rev-vdW-DF2 predicts that Hf(OiPr)4 adsorbed on bare Mo(110) (intact molecule, surface coverage 0.65 nm^-2) has a shortest bond from adsorbate Hf to surface Mo of 2.84 Å. r2SCAN+rVV10 gives Hf(NEtMe)4 adsorbed on bare β-Mo2N(001) (intact molecule, surface coverage 0.69 nm^-2) (remark: the surface is metastable, as it has a lower form) a shortest bond from adsorbate Hf to surface Mo of 2.94 Å, a shortest bond from adsorbate N to surface Mo of 2.23 Å, a largest change in Hf-N bond length on adsorption of 0.172 Å, a largest change in C-N bond length on adsorption of 0.031 Å and a largest change in C-H bond length on adsorption of 0.022 Å.